## low quartz (silicon dioxide), V_O-C_Si associate, net spin 0 μB at charge 0 and 1 μB at charge -1, in a metastable form at charge 0
r2SCAN + one-dimensional multiphonon theory with HSE06 coupling results
remark: it has rearranged away from the named sites; such values missed their lab check badly, and real capture can be far faster
σ_n(T = 300 K) for direct multiphonon capture of an electron at a defect of charge 0: 5.1e-18 cm²

## zinc(II) oxide, V_Zn-N_O associate, net spin 0 μB at charge +3 and 1 μB at charge +2, in a metastable form at charge +2
HISS + one-dimensional multiphonon theory with HSE06 coupling results
remark: it has rearranged away from the named sites; the same atoms are lower as another defect; one charge is never the lowest (negative U); from an extrapolated curve; such values missed their lab check badly, and real capture can be far faster
σ_n(T = 300 K) for direct multiphonon capture of an electron at a defect of charge +3: 2.3e-14 cm²